Simulation summary

formula, case, method, remark, result
amorphous In-Ga-Zn oxide (In:Ga:Zn = 3:2:1), "O atom (bonded to 2 In, 1 Ga and 1 Zn; 3.96 Å from the defect) at an O vacancy holding one H (charge +1; as H on metal; the missing O was bonded to 2 In and 1 Zn; nearest metals In at 1.9 Å, Zn at 2.3 Å, In at 2.6 Å, Ga at 2.9 Å and Ga at 3.3 Å)", r2SCAN, such values missed their lab check; a learned potential made the glass; includes a lasting rearrangement of the glass, oxygen-17 quadrupolar coupling C_Q 1.03 MHz; electric field gradient asymmetry parameter 0.39
gaseous CuF(dmap), name: (1-dimethylamino-2-propoxo)fluorocopper, r2SCAN-D4//ωB97X-D3(BJ), not checked against measurements, vertical IP 8.22 eV; adiabatic electron affinity 1.63 eV
"Pd_5 on tetragonal W2N (β-Mo2N type), clean (001) surface", unreacted with the surface, r2SCAN+rVV10, "this method missed its lab check; the slab's magnetism may be an artefact; the surface is metastable, as it has a lower form", energy of the heaped or upright form less the flat-lying form 2.69 eV
CH3CHCH2 on the mixed cobalt/silicon-terminated CoSi (100) surface, -, r2SCAN+rVV10//rev-vdW-DF2, the same calculation in rev-vdW-DF2 missed its lab check on binding energies; the slab's lower magnetic state isn't used, free energy of adsorption with harmonic vibrational contributions at 200 °C and 10 Pa -0.16 eV; free energy of adsorption with harmonic vibrational contributions at 300 °C and 10 Pa 0.11 eV; free energy of adsorption with harmonic vibrational contributions at 400 °C and 10 Pa 0.36 eV